DFT results

reaction Ru(CH2CHCH2)2(cod)* → Ru(cyclo[CCH2CH2CHCHCH2CH2CH])(CH2CHCH2)2* + H* on Ru(0001) precovered with 7.5 NH per nm², 1.59 nm² cell, cod: 1,5-cyclooctadiene by rev-vdW-DF2 (remark: the layer has a lower arrangement that the search missed) → TS C···H distance (bond cleavage) 1.81 Å, ν‡ (magnitude of the imaginary frequency, fixed slab) 716 cm-1, net atomic Bader charges summed over the adsorbate in the transition state -0.34 e, ZPE correction to E_a,fwd -0.26 eV
beta-Ga2O3 (#12), complex of an interstitial lithium atom and gallium-site calcium (Li_i–Ca_Ga), charge +1, spin 1/2, on the Ga site with 6 O at a mean 2.00 Å, about C1 symmetry, nucleus: O with 3 Ga at 1.84 to 1.97 Å, 2.78 Å from the atom with the most spin by DFT-HSE06 → local p-channel spin population (PAW-sphere projection) 0.059 electrons
TiO2 (#136), cleavage fracture on (001) planes, rutile form, two Ti–O-terminated surfaces, layer spacing at the cut 1.48 Å before cleavage by DFT-r2SCAN (remark: on a k-mesh that may miss the band edges) → computed band gap at a rigid opening of 0.15 Å 2.17 eV, computed band gap at a rigid opening of 0.3 Å 2.14 eV, computed band gap at a rigid opening of 0.45 Å 2.13 eV, computed band gap at a rigid opening of 0.49 Å 2.12 eV, computed band gap at a rigid opening of 0.6 Å 2.12 eV, computed band gap at a rigid opening of 0.8 Å 2.10 eV
amorphous Ga-Zn oxide (Ga:Zn = 1:2), Ga atom (bonded to 4 O; 3.07 Å from the defect) at an O vacancy holding one H (charge -1; as H on metal; the missing O was bonded to 1 Ga and 3 Zn; nearest metals Zn at 1.8 Å, Zn at 1.9 Å, Zn at 1.9 Å, Ga at 2.3 Å and Zn at 3.2 Å) by DFT-r2SCAN (remark: not checked against measurements; a learned potential made the glass; metals trap two of the electrons, and in HSE06 such forms are almost never as stable as charge +1; without the cell's charged background, about 0.2 eV higher per unit of positive charge; with the core hole its sign may differ) → ΔE_B(Ga 1s, initial state) with respect to the pristine-film Ga average 0.04 eV, initial-state Ga 1s core-level shift (CLS) from the same atom's binding energy in the pristine structure -0.04 eV
Al substituting for Ni at the coincidence interface of Si-terminated NiSi2(111) with Ti-terminated TiN(111), one solute atom per 0.88 nm², with TiN strained -2.8% and -2.8% to fit a 7:12 surface-cell match at 10.9° rotation by DFT-r2SCAN (remark: this method missed its lab check; an idealized interface, with no sites tried inside the TiN; the conductor would break within itself first) → effect of solute on work of separation, per solute atom, Rice-Wang (positive = cohesion-enhancing, negative = embrittling), TiN-side fracture surface carrying the solute 0.56 eV, ΔW_sep (solute on the TiN fracture surface) 0.10 J/m^2
interstitial hydrogen close to the interface of o-HfO2(100) with amorphous SiO2, on the a-SiO2 side, 0.9 Å from interface 1, bonds: 1 O at charge +1, 1 Si at charge -1 by DFT-HSE06 (remark: one site in one model) → total spin moment in charge state +1 0.00 μB, nearest-neighbor distance of the H atom, to O, charge state +1 0.966 Å, IAO charge of the H atom, charge state +1 0.42 e
m-HfO2, complex of an interstitial fluorine atom and hafnium-site barium (F_i–Ba_Hf), defect charge -1, O site with CN = 3, host d(O–Hf) = 2.04–2.14 Å by DFT-r2SCAN → Bader partial charge q on one oxygen atom lying 1.6 Å from the defect center -0.68 e, Bader partial charge q on one hafnium atom lying 2.4 Å from the defect center 2.63 e, Bader partial charge q on one hafnium atom lying 2.7 Å from the defect center 2.61 e, average Bader charge of 2 O atoms 2.8 Å from the defect center (lower-valued of 2 types at that distance) -1.31 e, net Bader charge of one oxygen atom located 2.8 Å from the center of the defect, for the higher-valued of 2 kinds of site there -0.76 e, Bader partial charge q on one oxygen atom lying 2.9 Å from the defect center -1.32 e
alpha-Al2O3, oxygen-site carbon (CO), spin state with total moment 2 μB for defect charge 0 and 1 μB for defect charge -1 by HISS (remark: from an extrapolated curve; such barriers missed their lab check, and real ones can be far lower) → height of the crossing point above the initial-state minimum in the configuration coordinate diagram, hole capture at q = -1 1.55 eV
Hdmap adsorbed on Al/Cu-terminated η2-CuAl(001) (axes b < c < a), Hdmap: 1-dimethylamino-2-propanol by rev-vdW-DF2 (remark: this method missed its lab check) → adsorption energy (negative values indicate binding) -1.50 eV, formation energy relative to CH4(g), H2O(g), NH3(g) and H2(g) 3.01 eV
cyclo[CH2CH2CH2CHCH2CH2CHCH]* → cod* + H* on Pt(111), cod: 1,5-cyclooctadiene by optB88-vdW//rev-vdW-DF2 (remark: not checked against measurements) → surface reaction energy ΔE, each adsorbate in its own cell 0.10 eV
capacitor stack at 0 V (film: wurtzite Al0.86Sc0.14N (0001), both electrodes: N-terminated WN (0001)), 8 cation layers, cation-ordered alloy with the minority species in zigzag chains, NiAs-structured WN strained into lattice match with the film, sharp-interface monodomain model by LDA on r2SCAN+rVV10 geometries (remark: the same calculation in r2SCAN+rVV10 missed its lab check; an electrode reconstructed; includes any change in the interface's bonding) → electron barrier change ΔΦ_n upon polarization switching (away from the electrode minus toward it) -0.28 eV
zinc blende AlN with B on 16.7% of the cation sites and Gd on 16.7% of the cation sites, stress-free, one quasi-random Al32B8Gd8N48 cell by DFT-PBEsol (remark: not checked against measurements) → a 4.433 Å
Hf(NH)F3* → HfNF3* + H* on Hf/N-terminated HfN(100) by harmonic transition-state theory on rev-vdW-DF2 (remark: this method missed its lab check on barriers; the barrier may be too low, as DFT didn't follow the whole path) → log10 k_fwd (s⁻¹) at 200 °C -1.5, log10 k_fwd (s⁻¹) at 300 °C 1.1, log10 k_fwd (s⁻¹) at 400 °C 3.0, 300 °C reverse rate constant per site at unit coverages, log10(k/s⁻¹) 2.5
ordered Hf0.5Zr0.5O2 (#7), complex of an interstitial hydrogen atom and oxygen-site fluorine (H_i–F_O), at an O site coordinated by 1 Hf and 2 Zr (mean distance 2.11 Å), magnetic moment 0 μB in charge state 0 and 1 μB in charge state -1 by HISS (remark: one charge is never the lowest (negative U); such values missed their lab check) → E_rel (q = 0, from the q = -1 geometry) 0.98 eV, Huang–Rhys factor S for relaxation in charge state 0 from the geometry of charge state -1 28, effective phonon energy ħΩ in charge state 0, along the 0/-1 configuration coordinate 29 meV, effective phonon energy ħΩ in charge state -1, along the 0/-1 configuration coordinate 28 meV
an O vacancy with 2 N in place of 2 O beside it near the interface of orthorhombic Hf0.5Zr0.5O2(100) on amorphous SiO2, 0.3 Å into the orthorhombic Hf0.5Zr0.5O2 from interface 1 by TASK (remark: one site in one model; a metastable level in HSE06; the defect moves or rebonds away from this site; a nearby site is lower; a lower state of another sort isn't counted; includes a wider rearrangement of the stack; the same calculation in HSE06 missed its lab check) → (+5/+4) charge transition level above the VBM of orthorhombic Hf0.5Zr0.5O2 1.69 eV
cubic In2O3, complex of indium-site silicon and oxygen-site nitrogen (SiIn–NO), charge +4, C1 symmetry, local vibrational mode: the 3rd highest of 6 found about its light atoms by PBEsol at r2SCAN's lattice (remark: its lab check passed, but had no case like this; the defect has a further local mode, which wasn't calculated) → ω_harm 846 cm-1
second transition state in the aqueous cleavage of the Ge-Ge bond of GeH-Ge at a corner of a ten-atom cage cut from germanium and capped with H, as on a (111) face (a cluster model of germanium) by OH⁻, 3 further explicit waters, etchant at 1 mol/L, direct path with no adduct; at this point: H transfer by ωB97M-V/SMD//B3LYP-D4 → IAO atomic charge at the Ge centre 0.58 e, IAO charge on the leaving Ge -0.07 e
gas-phase oxidative addition CuCp + CH3CH2I → Cu(C2H5)CpI by r2SCAN-D4//ωB97X-D3(BJ) (remark: the same calculation in ωB97M-V missed its lab check on activation energies; backside and radical paths weren't searched) → activation enthalpy ΔH‡ at 298 K for the singlet pathway from isolated reactants -93.5 kJ mol⁻¹
interstitial O near the interface of SiO2 on 4H-SiC(11-20), 1.7 Å into the 4H-SiC from interface 2, bonded to 3 Si at charge +2, bonded to 1 C + 1 Si at charge -2 by DFT-HSE06 (remark: one site in one model) → total spin moment in charge state -1 1 μB, nearest-neighbor distance of the O atom, to C, charge state -1 1.430 Å, IAO charge of the O atom, charge state -1 -0.66 e, largest local magnetic moment by Hirshfeld analysis, on C, charge state -1 0.58 μB
gas-phase reaction CH3CH2NCH2 → CH2NCH2 + CH3 by a collision-limit estimate on PBE0-D3(BJ) with Lindemann falloff (remark: not checked against measurements) → lg(k_upper / s⁻¹) at 300 °C, 100 Pa of N2 -10.1
amorphous indium gallium oxide with an atomic In:Ga ratio of 1:2, Ga atom (neighbours O at 1.84, 1.86, 1.88 and 1.91 Å; nearest metal In at 2.94 Å; 2.38 Å from the defect) at interstitial H (charge +1; as a hydroxyl; nearest metals Ga at 2.4 Å, Ga at 2.5 Å, In at 2.5 Å, Ga at 2.6 Å and In at 2.8 Å) by DFT-r2SCAN (remark: such values missed their lab check; a learned potential made the glass) → ⁷¹Ga C_Q 27.5 MHz, electric-field-gradient (EFG) asymmetry η 0.40
Cu (#225), ordered alloy with Os substituting for 1 of 16 Cu atoms, neutral Im-3m Cu15Os cell, [110] uniaxial tensile loading, all other stresses relaxed to zero by DFT-r2SCAN (remark: run without spin, though a magnetic state lies lower at the highest stress) → transverse strain perpendicular to the loading direction and to [001] at 10% tensile strain 4.6 %
p(2×2)-reconstructed Si(100) slab (initially adsorbate-free, tilted dimers) with Cl added at a surface density of 10.2 nm⁻², recoil ejection of Si from the surface, kick along the outward normal to the Si atom and not to its ligands, which has 1 Si-Si and 3 Si-Cl bonds to the surface or its ligands and lies 1.03 Å below the highest atom, 1.18 nm² cell at 0 K, one trajectory after a recoil of 4.316 eV by r2SCAN molecular dynamics → polar ejection angle θ of SiCl3 at the moment of escape 4 degrees, lateral kinetic energy of SiCl3 as it clears the surface 0.00 eV, internal kinetic energy E_kin,int of SiCl3 on clearing the surface 0.57 eV, kinetic energy of the substrate when the SiCl3 group clears the surface 0.23 eV, largest displacement of any substrate atom when the SiCl3 fragment breaks free of the surface 0.10 Å
clean Pd(111) surface, surface Pd atom (bonded to 9 Pd, and to As of the adsorbate; level with the adsorbate-free surface's top heavy atom; one of 2 alike) beside reacted AsH3 (split into As (on Pd) and 3 × H (on Pd)), adsorbed at an areal density of 0.95/nm² by r2SCAN+rVV10 (remark: other products may be lower) → shortest Pd-Pd bond distance 2.70 Å, longest Pd–Pd bond 2.91 Å, Pd–As bond length to the adsorbate 2.32 Å
H at an interstitial site in amorphous In-Ga-Zn oxide (In:Ga:Zn = 3:1:2 at. ratio), average of all samples by r2SCAN + transition-state theory (remark: a learned potential made the glass; the activation energy is too high, to judge by measurements) → log₁₀ D_q (cm² s⁻¹), q = +1, at 100 °C -17.3, log₁₀ D_q (cm² s⁻¹), q = +1, at 200 °C -14.0, log₁₀ D_q (cm² s⁻¹), q = +1, at 300 °C -11.9
reaction HfCpCl3* + Si* → HfCpCl2* + SiCl* on Si-terminated HfSi(210) (axes b < c < a) by harmonic transition-state theory on RPBE//rev-vdW-DF2 (remark: no saddle, and the path may rise further) → log10 k_fwd (s⁻¹ per site, unit coverages) at 200 °C 3.9, log10 k_fwd (s⁻¹ per site, unit coverages) at 300 °C 5.5, log10 k_fwd (s⁻¹ per site, unit coverages) at 400 °C 6.6, 300 °C reverse rate constant per site at unit coverages, log10(k/s⁻¹) 4.4
an O vacancy near the interface of HfO2 on GaAs(110), 0.0 Å into the GaAs from interface 1, the upper (110) face of GaAs against HfO2, at a site bonded to 1 Ga + 1 Hf by DFT-HSE06 (remark: one site in one model; a metastable level; this method missed its lab check) → E_T,vert(-1→-2) − E_V(GaAs) 1.59 eV, reorganisation energy released in charge state -2 after vertical charge transition from -1 0.36 eV, E_T,vert(-2→-1) − E_V(GaAs) 0.86 eV, reorganisation energy released in charge state -1 after vertical charge transition from -2 0.37 eV, total mass-weighted displacement, -1/-2 3.7 amu^½ Å
surface reaction Ti(CH3)Cl3(a) → TiCl3(a) + CH3(a) on Al-terminated Al3Ti(110) with C preadsorbed at 10.7 atoms nm⁻², lateral cell area: 1.4 nm² by rev-vdW-DF2 (remark: this method missed its lab check on clean surfaces' barriers; the surface itself rearranges; the layer rearranges into a lower form than its reference; an adsorbed state may be short-lived; it may split as it lands; the layer has a lower arrangement that the search missed; counts from the reactant's rearranged layer; the top may be too high, as its layer is in a higher form than the reactant's; may include a further rebuilding of the surface) → intrinsic activation energy of the surface step, from the adsorbed reactant 0.60 eV
bilayer of a-Al2O3 on top of a-In3GaZn2O8, O vacancy with added F (charge +1; 1.2 Å into the amorphous In3GaZn2O8 from the interface; nearest its centre are F at 0.0 Å, Ga at 1.9 Å and In at 2.2 Å) in a stack by PBEsol on HSE06 geometries (remark: atoms' shifts narrowly missed their lab check; one small model of the interface) → defect-induced O 1s BE shift without final-state effects (one atom 3.2 Å from the defect center, 3rd highest signed value of the 3 site types there) 0.12 eV, initial-state O 1s BE shift due to the defect for the atom with the 2nd highest of 3 distinct values 3.2 Å from its center 0.19 eV, initial-state O 1s BE shift due to the defect for the atom with the highest of 3 distinct values 3.2 Å from its center 0.37 eV, defect-induced Ga 2p core-level binding-energy shift without final-state effects, for an individual atom 3.2 Å from the defect centre 0.18 eV, defect-induced Al 2p core-level binding-energy shift without final-state effects, for an individual atom 3.2 Å from the defect centre 0.39 eV, change in O 1s binding energy on introducing the defect (initial-state model, single atom, lower in value of 2 kinds of site 3.4 Å from the defect centre) 0.29 eV
adsorbed SiI3OCH3 on Si-terminated NbSi2(10-12) carrying 11.7 pre-adsorbed O per nm², lateral cell area: 1.53 nm² by optB88-vdW//rev-vdW-DF2 (remark: the same calculation in rev-vdW-DF2 missed its lab check on clean surfaces; the surface itself rearranges; the layer has a lower arrangement that the search missed; may include a further rebuilding of the surface; it binds differently on the clean surface) → E_ads − E_ads(clean surface), positive if weaker -0.13 eV
hydroxylated wz-ZnO(0001) at a bridging-OH density of 5.6 nm⁻², reaction O-ZnCl* + H2O → O-Zn(OH)* + HCl (co-reactant's ligand exchange; following O-H* + ZnCl2 → O-ZnCl* + HCl; the grafted Zn is bonded to one O and one OH of the surface), lateral cell size 1.08 nm² by RPBE//r2SCAN+rVV10 (remark: not checked against measurements; includes a rearrangement of the surface; the polar slab has an unscreened field; the reference surface relaxed to a lower form; the surface rearranged as it relaxed) → ΔE_ads of the pre-reaction complex (negative when bound) -0.81 eV
α-cristobalite SiO2(101) slab with single (Q3) silanols at a coverage of 4.9 nm⁻², O atom (in C9H22O4V; bonded to H and V; accepting 2 H bonds from O, donating an H bond to O) of the adsorbed product of the step O-H* + VO(OiPr)3 → O-V(OH)(OiPr)3*, adsorbed at an areal density of 0.61/nm² by r2SCAN ΔSCF on r2SCAN+rVV10 geometries (remark: its lab check passed, but had no case like this; the product may have lower forms) → BE(O 1s) relative to E_vac of the surface prior to adsorption (single-line experimental calibration) 537.10 eV, O 1s chemical shift referenced to the substrate's own O 1s line -0.87 eV, O 1s core-level shift excluding final-state screening, relative to the same line of the substrate 0.08 eV, O 1s XPS shift due to final-state effects, measured from the substrate's own peak -0.95 eV